tetragonal MgHf2Co2 (P4/mbm, No. 127) was studied in DFT (r2SCAN), where its plasma frequency equals 2.71 eV, its rms Fermi velocity equals 2.33 ×10⁵ m/s, its resistivity times mean free path equals 16.7 ×10⁻¹⁶ Ω m², its lowest plasma frequency equals 2.46 eV, its highest plasma frequency equals 2.82 eV and its resistivity times mean free path along best axis equals 15.6 ×10⁻¹⁶ Ω m². Within r²SCAN+rVV10, orthorhombic CaCeCuSe3 (Cmcm, No. 63) is found to have a band centre from the valence band top (filled shells, Se 4p) of -3.42 eV.